Calculated properties

Formula & Space group & Case & Method & Density of states within about 0.2 eV of the Fermi level [states/eV per atom] \\
\hline
La$_{3}$Pt$_{2}$N$_{3}$P$_{2}$ & I4/mmm, #139 & in the unit cell of La$_{3}$Ni$_{2}$N$_{3}$P$_{2}$ & vdW-DF2 & 0.334 \\